At the PET-OMat-S (machine-learned potential) level, the (1 1 0) facet of LiH (space group #225) (9.9 Å thick) shows a surface energy of 0.73 J/m2.
In experiments on SiO2 (amorphous), the mean surface energy is 0.259 J/m² (296 K, surface enthalpy, dried precipitated silica gel, heat of solution calorimetry). At the MACE-MPA-0 (machine-learned potential) level, the (0 0 1) facet of low cristobalite (SiO2) (8.8 Å thick) shows a surface energy of 1.90 J/m2.
According to DFT-PBE, the (11-20) facet of AlGaMgO4 (space group #160) (6.3 Å thick) has a surface energy of 0.70 J/m2.
According to DFT-PBEsol, the (11-20) facet of CoNiSi4 (space group #166) (3.8 Å thick) has a surface energy of 1.73 J/m2.
According to SevenNet-0 (machine-learned potential), the (11-20) facet of ordered LiTa0.5Nb0.5O3 (space group #148) (10.3 Å thick) has a surface energy of 0.88 J/m2.
According to SevenNet-l3i5+D3(BJ) (machine-learned potential), the (0 1 0) facet of ordered Sc0.25Al0.75N (space group #8) (6.5 Å thick) has a surface energy of 2.11 J/m2.
According to DFT-PBE, the (11-20) surface of NaNbSeS (space group P-6m2) (6.8 Å film) (remark: doubtful: it includes the strain energy of another functional's geometry) has a surface energy of 1.14 J/m2.
In experiments on Pd (fcc, Fm-3m), the mean surface energy is 2.1 J/m². At the DFT (LDA) level, the (1 1 0) facet of fcc Pd (6.9 Å thick) shows a surface energy of 2.30 J/m2.
According to revPBE, the (1 1 1) facet of CaCd3 (space group #221) (5.3 Å thick) has a surface energy of 0.54 J/m2.
At the MACE-MPA-0 (machine-learned potential) level, the (1 1 0) facet of chalcopyrite AgInSe2 (space group #122) (6.4 Å thick) shows a surface energy of 0.29 J/m2.
According to DFT-PBE, the (1 0 0) facet of InAl6 (space group #12) (9.4 Å thick) (remark: doubtful: it includes the strain energy of another functional's geometry) has a surface energy of 0.73 J/m2.
According to DFT-PBEsol, the (1 0 0) facet of Cs2PdI6 (space group #139) (4.6 Å thick) (remark: doubtful: it includes the strain energy of another functional's geometry) has a surface energy of 0.14 J/m2.
According to SevenNet-l3i5 (machine-learned potential), the (0 0 1) facet of MnP-type CrP (8.9 Å thick) has a surface energy of 1.90 J/m2.
At the MACE-MPA-0 (machine-learned potential) level, the (0 0 1) facet of SrRuO3 (space group #62) (5.6 Å thick) shows a surface energy of 1.07 J/m2.
At the SCAN level, the (1 1 0) facet of KAg3Se2 (space group #12) (12.7 Å thick) (remark: doubtful: it includes the strain energy of another functional's geometry) shows a surface energy of 0.30 J/m2.
According to SevenNet-l3i5 (machine-learned potential), the (0 1 0) facet of ordered GaP0.8As0.2 (space group #8) (5.8 Å thick) has a surface energy of 0.71 J/m2.
At the DFT-PBE level, the (11-20) facet of ordered Ga0.25Al0.75N (space group #156) (6.3 Å thick) shows a surface energy of 2.04 J/m2.
At the PET-OMat-S (machine-learned potential) level, the (11-20) facet of Ga2S3 (space group #148) (6.2 Å thick) (remark: doubtful: the cells may differ in a second way, such as a distortion that only some of them made, so their differences needn't come from the stated change) shows a surface energy of -0.09 J/m2.
At the WC level, the (0 1 0) facet of ordered Sn0.5Ge0.5S (space group #8) (5.8 Å thick) (remark: doubtful: it includes the strain energy of another functional's geometry) shows a surface energy of 0.46 J/m2.
According to vdW-DF, the (11-20) facet of HfZrCN (space group #160) (8.2 Å thick) (remark: doubtful: it includes the strain energy of another functional's geometry) has a surface energy of 3.07 J/m2.
Measurements on Fe (Im-3m) find a mean surface energy of 2 J/m² (rounded value). According to DFT-PBEsol, the (1 1 1) facet of alpha-Fe (4.0 Å thick) has a surface energy of 3.10 J/m2.
At the DFT-PBE level, the (1 1 0) facet of half-Heusler HfNiSi (8.1 Å thick) (remark: doubtful: it includes the strain energy of another functional's geometry) shows a surface energy of 2.35 J/m2.
At the r2SCAN+D3(BJ) level, the (0 0 1) facet of GdGaO3 (space group #12) (17.3 Å thick) (remark: doubtful: it includes the strain energy of another functional's geometry) shows a surface energy of 2.12 J/m2.
According to MACE-MPA-0 (machine-learned potential), the (0001) facet of MoSn2 (space group #180) (4.9 Å thick) has a surface energy of 0.89 J/m2.
At the DFT-PBE level, the (1 1 0) facet of fluorite-type PtAl2 (8.4 Å thick) shows a surface energy of 1.30 J/m2.
At the DFT-PBE level, the (10-10) facet of CuH (space group #186) (4.9 Å thick) (remark: doubtful: it includes the strain energy of another functional's geometry) shows a surface energy of 0.57 J/m2.
According to DFT-PBEsol, the (0 1 0) facet of AlB3N3P (space group #8) (4.2 Å thick) has a surface energy of 1.39 J/m2.
According to PET-MAD-S 1.6 (machine-learned potential), the (10-10) facet of PtAu (space group #166) (6.5 Å thick) has a surface energy of 1.40 J/m2.
At the vdW-DF-cx level, the (11-20) facet of PbSnSSe (space group #160) (4.2 Å thick) (remark: doubtful: it includes the strain energy of another functional's geometry) shows a surface energy of 0.36 J/m2.
According to DFT (LDA), the (1 1 1) facet of AuSn2 (space group #225) (15.4 Å thick) (remark: doubtful: it includes the strain energy of another functional's geometry) has a surface energy of 0.57 J/m2.
At the DFT-PBE level, the (1 1 0) facet of NbFeZn2 (space group #123) (5.8 Å thick) (remark: doubtful: it includes the strain energy of another functional's geometry) shows a surface energy of 1.91 J/m2.
According to DFT-PBE, the (10-11) facet of SnSe2 (space group #180) (10.1 Å thick) (remark: doubtful: the cells may differ in a second way, such as a distortion that only some of them made, so their differences needn't come from the stated change) has a surface energy of 0.01 J/m2.